gaseous CuCp(OH), name: (cyclopentadienyl)(hydroxo)copper; ωB97X-D3(BJ); Hirshfeld charge on the Cu atom: 0.53 e; Hirshfeld charge on the cyclopentadienyl ligand: -0.17 e; Hirshfeld charge on the hydroxo ligand: -0.36 e; Hirshfeld spin population on the Cu atom: 0.49; Hirshfeld spin population on the cyclopentadienyl ligand: 0.33; Hirshfeld spin population on the hydroxo ligand: 0.18
gaseous Cu(dmap), name: (1-dimethylamino-2-propoxo)copper; ωB97X-D3(BJ); Hirshfeld charge on the Cu atom: 0.34 e; Hirshfeld charge on the 1-dimethylamino-2-propoxo ligand: -0.34 e
gaseous Cu(PF3)⁺, singlet, cation of: (trifluorophosphine)copper; ωB97X-D3(BJ); Hirshfeld charge on the Cu atom: 0.67 e; Hirshfeld charge on the trifluorophosphine ligand: 0.34 e